DFT results

- CO loss from Ru(CO)₅* to give Ru(CO)₄* and CO* on Ru(0001) with a pre-existing adlayer of 3.8 CO per nm², 1.59 nm² of surface per periodic cell: optB88-vdW//rev-vdW-DF2 (remark: the same calculation in rev-vdW-DF2 missed its lab check on clean surfaces' barriers; the saddle is mainly another motion than the bond's breaking; the top lies below the separated reactants or products) apparent activation energy relative to the gas-phase reactant -4.05 eV, ΔE_TS relative to the clean surface (gas-phase reference for both) 0.26 eV
- an N vacancy near the interface of pseudomorphic Al0.5Ga0.5N on GaN(0001), 1.0 Å into the Al0.5Ga0.5N from interface 1, the Ga face, (0001), of GaN against Al0.5Ga0.5N, at a site bonded to 1 Al + 3 Ga: HSE06 hybrid DFT (remark: one site in one model; this method missed its lab check) 69Ga isotropic hyperfine interaction at the main spin-bearing atom, charge state 0 1218.8 MHz
- zincblende Si₀.₅Ge₀.₅ [F4̄3m, #216], iron on the silicon site (Fe_Si), an ordered alloy, charge 0, spin 2, about C3v symmetry, nucleus: Si with 4 Ge at 2.40 to 2.42 Å, 3.92 Å from the atom with the most spin, mean of 3 alike: PBEsol on HSE06 geometries (remark: not a gapped ground state in this method; the isotropic part lacks core polarization) ²⁹Si Fermi contact term -4.82 MHz, ²⁹Si anisotropic hyperfine parameter b (with A∥ = a + 2b) -0.82 MHz
- ordered inverse spinel SnZn₂O₄ [P4₁22, #91], selenium on the oxygen site (Se_O), 8d lattice site, coordination shell of 3 zinc and 1 tin atoms, mean neighbour distance 2.04 Å: r2SCAN meta-GGA r_min(Se–Zn), charge state q = 0 2.34 Å, distance of the Se atom from the lattice site, charge 0 0.33 Å
- perovskite-structured LaLuO₃, (110) film, 0% epitaxial strain, P1̄ structure: HSE06 on r2SCAN+rVV10 geometries (remark: not checked against measurements; 4f levels left out) calculated bandgap energy 6.55 eV
- wurtzite GaN, manganese-boron pair (Mn_Ga–B_Ga), charge +1, C1 symmetry, local vibrational mode: the 3rd highest of 10: r2SCAN meta-GGA (remark: may lie within the host's longitudinal optical band) mode kinetic energy fraction on the defect B 0.35, mode kinetic energy fraction on N at 1.65 Å from the defect B atom (higher value of 2 such neighbors) 0.14, modal KE fraction (N neighbour, 1.67 Å from defect B) 0.14, kinetic energy distribution (KED) fraction for the more weakly contributing of 2 N atoms located 1.65 Å from the defect B 0.04, angle between the c axis and the displacement of the defect B atom 79 °
- reactant-side complex (gas-phase protolysis, RuCl₄ + H₂O₂ → Ru(OOH)Cl₃ + HCl), calculated as a singlet: r2SCAN-D4//ωB97X-D3(BJ) (remark: not checked against measurements; a ground state's spin is unsure) enthalpy minus the summed enthalpies of the isolated reactants, all at 298 K -55.5 kJ/mol
- Al,H-codoped polar orthorhombic ZrO₂ (Pca2₁) with Al on 6.25% of cation sites and H on 3.12% of anion sites, 0 GPa, Zr₃₀Al₂O₆₂H₂ quasirandom supercell, single configuration: DFT-LDA (remark: not checked against measurements) bulk modulus (Voigt–Reuss–Hill average) 208 GPa, shear modulus (Voigt–Reuss–Hill average) 101 GPa